Calculated properties

PET-OMat-S (machine-learned potential) run on Y5Mo2S12 (C2/m) finished: formation energy per atom = -1.5 eV/atom
PBEsol+DMFT run on strontium iron ruthenium oxide SrFeRuO6 (P312, trigonal) finished: largest lasting magnetic moment of any d shell in the paramagnetic regime = 2.909 μ_B, largest instantaneous d-electron local moment = 3.152 μ_B